crystal  case  theory  remark  result
Sn(CH₃)₂(NH₂)₂ + NH₃ → Sn(CH₃)(NH₂)₃ + CH₄ (gas-phase protonolysis)  -  CCSD(T)//ωB97X-D3(BJ)  -  reaction enthalpy at 298 K -24.1 kJ/mol
vapor-phase conversion of RuCl₄ and N₂O to RuOCl₄ and N₂ via oxygen transfer  -  CCSD(T)//ωB97X-D3(BJ)  the same calculation in ωB97M-V missed its lab check on transition metals' reaction enthalpies; a ground state's spin is unsure  reaction enthalpy at 298 K -183.9 kJ/mol
gas-phase ligand exchange TaH3Cp2 + Al(CH3)3 → TaH3(CH3)Cp + Al(CH3)2Cp  -  ωB97M-V//ωB97X-D3(BJ)  not checked against measurements  reaction enthalpy at 298 K 187.8 kJ/mol; Gibbs energy of reaction at 100 °C and 1 bar 174.8 kJ/mol; Gibbs energy of reaction at 200 °C and 1 bar 170.8 kJ/mol; Gibbs energy of reaction at 300 °C and 1 bar 166.7 kJ/mol; Gibbs energy of reaction at 400 °C and 1 bar 162.5 kJ/mol
Si(OCH₃)₄ + HBr → SiBr(OCH₃)₃ + CH₃OH (gas-phase protonolysis)  -  r2SCAN-D4//ωB97X-D3(BJ)  -  reaction enthalpy at 298 K 16.5 kJ/mol
AlCl₃ + HBr → AlBrCl₂ + HCl (gas-phase protonolysis)  -  ωB97M-V//ωB97X-D3(BJ)  -  reaction enthalpy at 298 K 1.9 kJ/mol; Gibbs energy of reaction at 100 °C and 1 bar -1.2 kJ/mol; Gibbs energy of reaction at 200 °C and 1 bar -1.9 kJ/mol; Gibbs energy of reaction at 300 °C and 1 bar -2.7 kJ/mol; Gibbs energy of reaction at 400 °C and 1 bar -3.4 kJ/mol
gas-phase abstraction pathway from GaF₃ + GeH₃ to GaF₂ + GeH₃F  -  r2SCAN-D4//ωB97X-D3(BJ)  -  reaction enthalpy at 298 K -19.9 kJ/mol
ZrHF₃ + AlH₃ → ZrH₂F₂ + AlH₂F (gas-phase ligand exchange)  -  PW6B95-D3(BJ)//ωB97X-D3(BJ)  not checked against measurements  reaction enthalpy at 298 K 44.3 kJ/mol
the gas-phase protolysis TaClI4 + HCl → TaCl2I3 + HI  -  r2SCAN-D4//ωB97X-D3(BJ)  the same calculation in ωB97M-V missed its lab check on transition metals' reaction enthalpies  reaction enthalpy at 298 K -22.3 kJ/mol
the gas-phase ligand exchange Ir(CH2CHCH2)(CO)3 + SiH3N(CH3)2 → Ir(N(CH3)2)(CO)3 + SiH3CH2CHCH2  -  CCSD(T)//ωB97X-D3(BJ)  not checked against measurements  reaction enthalpy at 298 K 84.8 kJ/mol
the gas-phase protolysis MoI4 + H2O2 → Mo(OOH)I3 + HI  -  CCSD(T)//ωB97X-D3(BJ)  the same calculation in ωB97M-V missed its lab check on transition metals' reaction enthalpies  reaction enthalpy at 298 K 14.9 kJ/mol
protolysis reaction ReF₆(g) + (CH₃)₃CNH₂(g) → Re((CH₃)₃CNH)F₅(g) + HF(g)  -  ωB97M-V//ωB97X-D3(BJ)  this method missed its lab check on transition metals' reaction enthalpies; strong spin-orbit coupling is left out  reaction enthalpy at 298 K -54.2 kJ/mol; Gibbs energy of reaction at 100 °C and 1 bar -43.8 kJ/mol; Gibbs energy of reaction at 200 °C and 1 bar -40.7 kJ/mol; Gibbs energy of reaction at 300 °C and 1 bar -37.7 kJ/mol; Gibbs energy of reaction at 400 °C and 1 bar -34.7 kJ/mol
the gas-phase reaction MoH2Cp2 + Si(NH2)(OSiH3)3 → MoH(NHSi(OSiH3)3)Cp2 + H2  second reactant: a molecular model of an amino group on oxide; surface modeled: silicon oxynitride  r2SCAN-D4//ωB97X-D3(BJ)  not checked against measurements  reaction enthalpy at 298 K 18.7 kJ/mol
the gas-phase ligand exchange TaH3F2 + AlH3 → TaH4F + AlH2F  -  ωB97M-V//ωB97X-D3(BJ)  not checked against measurements  reaction enthalpy at 298 K 42.6 kJ/mol; Gibbs energy of reaction at 100 °C and 1 bar 32.1 kJ/mol; Gibbs energy of reaction at 200 °C and 1 bar 29.3 kJ/mol; Gibbs energy of reaction at 300 °C and 1 bar 26.4 kJ/mol; Gibbs energy of reaction at 400 °C and 1 bar 23.5 kJ/mol
oxidative addition MoCl₄(g) + SiHCl₃(g) → MoH(SiCl₃)Cl₄(g)  -  PW6B95-D3(BJ)//ωB97X-D3(BJ)  the same calculation in ωB97M-V missed its lab check on transition metals' reaction enthalpies  reaction enthalpy at 298 K 126.6 kJ/mol
MoCl₄ + GeH₄ → MoHCl₃ + GeH₃Cl (gas-phase ligand exchange)  -  PW6B95-D3(BJ)//ωB97X-D3(BJ)  not checked against measurements  reaction enthalpy at 298 K 43.3 kJ/mol
AlF₃ + GeH₄ → AlHF₂ + GeH₃F (gas-phase ligand exchange)  -  PW6B95-D3(BJ)//ωB97X-D3(BJ)  not checked against measurements  reaction enthalpy at 298 K 108.7 kJ/mol
Rh(Me-amd)(CO)₂(g) + N₂H₄(g) → Rh(NH₂NH)(CO)₂(g) + HMe-amd(g)  HMe-amd: N,N'-dimethylacetamidine, Me-amd: N,N'-dimethylacetamidinate  r2SCAN-D4//ωB97X-D3(BJ)  the same calculation in ωB97M-V missed its lab check on transition metals' reaction enthalpies  reaction enthalpy at 298 K 31.3 kJ/mol
SiHClI₂ + HCl → SiCl₂I₂ + H₂ (gas-phase protonolysis)  -  r2SCAN-D4//ωB97X-D3(BJ)  -  reaction enthalpy at 298 K -78.5 kJ/mol
gas-phase abstraction pathway from WOF₄ + SiH₃ to WOF₃ + SiH₃F  -  PBE0-D3(BJ)//ωB97X-D3(BJ)  the same calculation in ωB97M-V missed its lab check on transition metals' reaction enthalpies; strong spin-orbit coupling is left out  reaction enthalpy at 298 K -78.1 kJ/mol
Ti(OH)₂Cl₂ + H₂O → Ti(OH)₃Cl + HCl (gas-phase protonolysis)  -  PBE0-D3(BJ)//ωB97X-D3(BJ)  the same calculation in ωB97M-V missed its lab check on transition metals' reaction enthalpies  reaction enthalpy at 298 K 23.7 kJ/mol
the gas-phase ligand exchange AlH(CH3)Cl + BH3 → AlH2Cl + BH2CH3  -  PW6B95-D3(BJ)//ωB97X-D3(BJ)  not checked against measurements  reaction enthalpy at 298 K -7.8 kJ/mol
the gas-phase insertion ReCl5 + SiH2 → Re(SiH2Cl)Cl4  -  ωB97M-V//ωB97X-D3(BJ)  this method missed its lab check on transition metals' reaction enthalpies; strong spin-orbit coupling is left out; the bond is only partly broken in the product  reaction enthalpy at 298 K -285.2 kJ/mol; Gibbs energy of reaction at 100 °C and 1 bar -228.6 kJ/mol; Gibbs energy of reaction at 200 °C and 1 bar -213.1 kJ/mol; Gibbs energy of reaction at 300 °C and 1 bar -197.6 kJ/mol; Gibbs energy of reaction at 400 °C and 1 bar -182.2 kJ/mol
RhCl(CO)₂ + GeH₄ → RhH(CO)₂ + GeH₃Cl (gas-phase ligand exchange)  -  CCSD(T)//ωB97X-D3(BJ)  not checked against measurements  reaction enthalpy at 298 K 21.2 kJ/mol
oxidative addition RuCl₄(g) + HI(g) → RuHCl₄I(g)  -  PBE0-D3(BJ)//ωB97X-D3(BJ) (ωB97X-V for some structures)  the same calculation in ωB97M-V missed its lab check on transition metals' reaction enthalpies; a ground state's spin is unsure; spin-contaminated; a species has a lower, rearranged form  reaction enthalpy at 298 K 74.9 kJ/mol